Calculated properties

Formula & Symmetry & Case & Functional & Remark & Result \\
\hline
Al4SnSiSe2 & I-4 & - & AK13 & - & orientationally averaged electronic relative permittivity ε$_r$,∞ 8.377; isotropically averaged refractive index n(λ → ∞) 2.894 \\
Ca$_2$BiSbO$_6$ & No. 146 & - & r²SCAN+D4 & - & orientationally averaged electronic relative permittivity ε$_r$,∞ 4.461; isotropically averaged refractive index n(λ → ∞) 2.112; birefringence n$_∥$ − n$_⊥$ relative to the optic axis -0.011 \\
CaCdZn2Te4 & R3m & - & GGA-PBEsol & doubtful & orientationally averaged electronic relative permittivity ε$_r$,∞ 7.868; isotropically averaged refractive index n(λ → ∞) 2.805 \\
Li$_2$Ba$_2$ZrS$_5$ & No. 12 & - & r2SCAN meta-GGA & - & orientationally averaged electronic relative permittivity ε$_r$,∞ 5.357; isotropically averaged refractive index n(λ → ∞) 2.314 \\
MgCdSe$_2$ & No. 59 & - & r2SCAN meta-GGA & - & orientationally averaged electronic relative permittivity ε$_r$,∞ 7.469; isotropically averaged refractive index n(λ → ∞) 2.733 \\
Ba$_4$RhAsBr$_2$ & No. 10 & - & GGA-PBEsol & doubtful & orientationally averaged electronic relative permittivity ε$_r$,∞ 7.375; isotropically averaged refractive index n(λ → ∞) 2.716 \\
LiS & No. 2 & - & GGA-PBEsol & - & orientationally averaged electronic relative permittivity ε$_r$,∞ 6.147; isotropically averaged refractive index n(λ → ∞) 2.479 \\
Ag$_2$ZnCl$_4$ & No. 121 & - & GGA-PBEsol & - & orientationally averaged electronic relative permittivity ε$_r$,∞ 3.415; isotropically averaged refractive index n(λ → ∞) 1.848; birefringence n$_∥$ − n$_⊥$ relative to the optic axis -0.017 \\
TlIn4Br5 & Immm & - & GGA-PBEsol & doubtful & orientationally averaged electronic relative permittivity ε$_r$,∞ 6.916; isotropically averaged refractive index n(λ → ∞) 2.630 \\
Ba$_4$Hf$_3$SnO$_{12}$ & No. 123 & - & AK13 & - & orientationally averaged electronic relative permittivity ε$_r$,∞ 4.165; isotropically averaged refractive index n(λ → ∞) 2.041; birefringence n$_∥$ − n$_⊥$ relative to the optic axis 0.005 \\
K2LiF3 & C2/c & - & GGA-PBEsol & - & orientationally averaged electronic relative permittivity ε$_r$,∞ 2.027; isotropically averaged refractive index n(λ → ∞) 1.424 \\
Mg$_3$CdO$_4$ & No. 156 & - & GGA-PBEsol & doubtful & orientationally averaged electronic relative permittivity ε$_r$,∞ 3.766; isotropically averaged refractive index n(λ → ∞) 1.940 \\
Mg$_2$CdZnSeS$_3$ & No. 6 & - & r2SCAN meta-GGA & - & orientationally averaged electronic relative permittivity ε$_r$,∞ 4.715; isotropically averaged refractive index n(λ → ∞) 2.171 \\
BaSr$_3$Mg$_2$Sb$_2$As$_2$ & No. 8 & - & GGA-PBEsol & doubtful & orientationally averaged electronic relative permittivity ε$_r$,∞ 9.960; isotropically averaged refractive index n(λ → ∞) 3.156 \\
K$_2$BaMo$_2$O$_8$ & No. 166 & +1% uniaxial strain along [1-100] & r²SCAN+D3(BJ)-ATM & - & orientationally averaged electronic relative permittivity ε$_r$,∞ 2.932; isotropically averaged refractive index n(λ → ∞) 1.712 \\
Th3P4-type Hf$_3$N$_4$ & - & -1.5% uniaxial strain along [110] & GGA-PBEsol & doubtful & orientationally averaged electronic relative permittivity ε$_r$,∞ 11.70; isotropically averaged refractive index n(λ → ∞) 3.421 \\
CsRbTeF4Br2 & I-4m2 & - & r2SCAN meta-GGA & - & orientationally averaged electronic relative permittivity ε$_r$,∞ 2.733; isotropically averaged refractive index n(λ → ∞) 1.653; birefringence n$_∥$ − n$_⊥$ relative to the optic axis 0.401 \\
YGa4AlAs6 & P3m1 & - & r²SCAN+D3(BJ) & doubtful & orientationally averaged electronic relative permittivity ε$_r$,∞ 10.34; isotropically averaged refractive index n(λ → ∞) 3.215 \\
Ag2CaSnCl6 & R3 & on the lattice of Ag2PbSnCl6 & AK13 & - & orientationally averaged electronic relative permittivity ε$_r$,∞ 3.066; isotropically averaged refractive index n(λ → ∞) 1.751; birefringence n$_∥$ − n$_⊥$ relative to the optic axis -0.058 \\
Cu$_2$Al$_2$S$_3$O & No. 6 & - & r2SCAN meta-GGA & - & orientationally averaged electronic relative permittivity ε$_r$,∞ 6.753; isotropically averaged refractive index n(λ → ∞) 2.599 \\
BaAg2SiTeS2Se & Cm & - & GGA-PBEsol & doubtful & orientationally averaged electronic relative permittivity ε$_r$,∞ 8.014; isotropically averaged refractive index n(λ → ∞) 2.831 \\
Sr2AgAs & Fm-3m & - & HLE16 & doubtful & orientationally averaged electronic relative permittivity ε$_r$,∞ 22.49; isotropically averaged refractive index n(λ → ∞) 4.743 \\
BaCaTiSnO$_6$ & No. 216 & - & GGA-PBEsol & - & orientationally averaged electronic relative permittivity ε$_r$,∞ 5.148; isotropically averaged refractive index n(λ → ∞) 2.269; birefringence n$_∥$ − n$_⊥$ relative to the optic axis 0.000 \\
Ba2LaNbO6 & C2/m & - & r²SCAN+D3(BJ)-ATM & - & orientationally averaged electronic relative permittivity ε$_r$,∞ 4.494; isotropically averaged refractive index n(λ → ∞) 2.120 \\